orthorhombic ZrSnS3Se [No. 44], neutral Se vacancy (V_Se), calculated in a cell of 24 atoms
functional: r2SCAN
average outward displacement of the defect's nearest neighbors: 0.308 Å
largest displacement of a host atom: 0.382 Å

tetragonal Zn2GeSiN4 [No. 121], neutral Si vacancy (V_Si), calculated in a cell of 40 atoms
functional: HSE06
average outward displacement of the defect's nearest neighbors: 0.467 Å
largest displacement of a host atom: 0.467 Å

cubic MoIr7 [No. 225], neutral Mo on the Ir site (Mo_Ir) (next to 12 Ir), calculated in a cell of 32 atoms
functional: r2SCAN
average outward displacement of the defect's nearest neighbors: -0.011 Å
largest displacement of a host atom: 0.011 Å

rhombohedral In2Ga5Sb7 [No. 160], neutral In vacancy (V_In) (site 2 of 2), calculated in a cell of 42 atoms
functional: r2SCAN
average outward displacement of the defect's nearest neighbors: -0.454 Å
largest displacement of a host atom: 0.481 Å

tetragonal Hf3TiC2N2 [No. 123], neutral Ti on the Hf site (Ti_Hf) (next to 2 C and 4 N), calculated in a cell of 32 atoms
functional: r2SCAN
average outward displacement of the defect's nearest neighbors: -0.018 Å
largest displacement of a host atom: 0.044 Å

Pt5NiCu6 [Immm], neutral Pt vacancy (site 3 of 3), 36-atom cell
functional: r2SCAN
average outward displacement of the defect's nearest neighbors: -0.048 Å
largest displacement of a host atom: 0.108 Å

Hf4GeSi [I422], neutral Ge vacancy, 24-atom cell
functional: r2SCAN
average outward displacement of the defect's nearest neighbors: -0.018 Å
largest displacement of a host atom: 0.039 Å

tetragonal Rb2MnF5 [No. 123], neutral Mn vacancy (V_Mn), calculated in a cell of 32 atoms
functional: r2SCAN
average outward displacement of the defect's nearest neighbors: 0.428 Å
largest displacement of a host atom: 0.505 Å

rhombohedral Cu4BiP10 [No. 160], neutral Bi on the Cu site (Bi_Cu) (3-fold site), calculated in a cell of 30 atoms
functional: r2SCAN
average outward displacement of the defect's nearest neighbors: 0.145 Å
largest displacement of a host atom: 0.710 Å

monoclinic TiNbWAl9 [No. 8], neutral Al vacancy (V_Al) (next to 8 Al, 1 Nb and 3 Ti), calculated in a cell of 36 atoms
functional: r2SCAN
average outward displacement of the defect's nearest neighbors: -0.042 Å
largest displacement of a host atom: 0.105 Å

La2Pt3SnSi4 [P-4m2], neutral Pt-on-Si antisite (site 2 of 3), 30-atom cell
functional: r2SCAN
average outward displacement of the defect's nearest neighbors: 0.172 Å
largest displacement of a host atom: 0.174 Å

monoclinic Ge7S3Se4 [No. 8], neutral Se on the S site (Se_S) (site 1 of 3), calculated in a cell of 42 atoms
functional: PBEsol
average outward displacement of the defect's nearest neighbors: 0.057 Å
largest displacement of a host atom: 0.094 Å

Mo2IrRh [Pmm2], neutral Rh-on-Mo antisite (site 1 of 2), 32-atom cell
functional: r2SCAN
average outward displacement of the defect's nearest neighbors: -0.009 Å
largest displacement of a host atom: 0.029 Å

tetragonal La2Rh4AlGe3 [No. 115], neutral Rh vacancy (V_Rh) (site 1 of 3), calculated in a cell of 30 atoms
functional: r2SCAN
average outward displacement of the defect's nearest neighbors: -0.100 Å
largest displacement of a host atom: 0.202 Å

rhombohedral Hf4O [No. 148], neutral O vacancy (V_O) (site 1 of 2), calculated in a cell of 30 atoms
functional: r2SCAN
average outward displacement of the defect's nearest neighbors: -0.006 Å
largest displacement of a host atom: 0.036 Å

hexagonal RbLuO2 [No. 194], neutral O vacancy (V_O), calculated in a cell of 32 atoms
functional: r2SCAN
average outward displacement of the defect's nearest neighbors: 0.044 Å
largest displacement of a host atom: 0.060 Å